AgAuC2Ir2Y4 in I4/mmm, #139 / HSE06 / computed band-gap energy: 0.0 eV
AlCuHfRh in F-43m, #216 / HSE06 / computed band-gap energy: 0.0 eV